Computed values

With LAK on r²SCAN geometries, we obtain for a Ga atom (bonded to 4 O at 1.82 to 1.89 Å) in low-density amorphous InGaZnO$_4$ (5.24 g/cm³) (no defects, quench #5) (remark: such values missed their lab check; a learned potential made the glass) a nuclear quadrupole coupling constant C_Q of ⁷¹Ga of 10.8 MHz.

Calculations on a Ga atom (bonded to 4 O; 3.71 Å from the defect) at an O vacancy (charge +2; the missing O was bonded to 3 Ga; nearest metals Ga at 2.0 Å, Ga at 2.1 Å, Ga at 2.7 Å, Ga at 3.0 Å and Ga at 3.0 Å) in amorphous Ga2O3 with HSE06 on r²SCAN geometries (remark: such values missed their lab check; a learned potential made the glass) yield a nuclear quadrupole coupling constant C_Q of ⁷¹Ga of 17.3 MHz.